First-principles data

- interstitial H near the interface of Al2O3 on cation-terminated In0.5Ga0.5As(001), 4.4 Å into the amorphous Al2O3 from interface 1, the upper cation-terminated (001) face of In0.5Ga0.5As against Al2O3, bonded to 1 O at charge +1, bonded to 1 Al at charge -1: r²SCAN (remark: one site in one model; one charge is only metastable; the same calculation in HSE06 missed its lab check) E(0/-1) − E$_V$, with E$_V$ of In$_{0.5}$Ga$_{0.5}$As -0.96 eV